Q: What does DD-PBE0 on HSE06 geometries give for the hydrogen-nitrogen pair (Hᵢ–N_O) in magnesium oxide (charge +1, spin 1/2, about Cs symmetry, nucleus: O with 6 Mg at 2.07 to 2.16 Å, 2.93 Å from the atom with the most spin, mean of 2 alike)?
A: The a_iso(¹⁷O) is -9.87 MHz, the electron–nuclear dipolar coupling constant T for ¹⁷O (A∥ = A_iso + 2T) is -9.61 MHz, the CQ(¹⁷O) is -1.07 MHz and the spin density integrated over the atom's Voronoi cell is 0.054 electrons.

Task: estimate the r2SCAN on HSE06 geometries result for the yttrium-yttrium pair (Y_Zr–Y_Zr) in ordered Hf₀.₅Zr₀.₅O₂ [Pc] (polar orthorhombic phase, Hf and Zr in alternate (001) planes, charge -1, spin 1/2, about C1 symmetry, nucleus: Y with 8 O at 2.15 to 3.05 Å, part of the defect, 2.4 Å from the atom with the most spin) (remark: this charge is never the stable one; the isotropic part lacks core polarization).
Answer: ⁸⁹Y Fermi contact coupling a_iso 1.12 MHz and A_dip(⁸⁹Y) (A∥ = A_iso + 2A_dip) -0.61 MHz

Q: What does harmonic transition-state theory on optB88-vdW//rev-vdW-DF2 give for the surface reaction SiH₃Cl_ad → SiH₃_ad + Cl_ad on Si-terminated NiSi₂(111) in the presence of 15.6 coadsorbed Ni per nm² (1.15 nm² cell) (remark: the same calculation in rev-vdW-DF2 missed its lab check on clean surfaces' barriers)?
A: The log10(k1/s⁻¹), forward step, T = 200 °C is 9.0, the log10(k1/s⁻¹), forward step, T = 300 °C is 9.6, the log10(k1/s⁻¹), forward step, T = 400 °C is 10.1, the log10 of the reverse reaction rate per site in s⁻¹ at unit coverages and 300 °C is 9.0 and the log10 of the reactive sticking probability at 300 °C is 0.0.

Q: What does RPBE//r2SCAN+rVV10 give for the reaction Ga(CH3)3(g) + H* → Ga(CH3)2* + CH4(g) (exchange with a surface group; the two bonds swap partners) at a surface Ge atom next to Si on H-covered Si(001)-2×1 (2.36 nm² cell) (remark: not checked against measurements)?
A: The reactant adsorption energy (negative if bound) is 0.27 eV, the ΔE_rxn (separated reactants → separated products) is -0.81 eV, the reaction energy ΔEr before product desorption, referenced to the separated reactants is -0.60 eV and the energy change on desorption of the product molecule (adsorbed → gas) is -0.21 eV.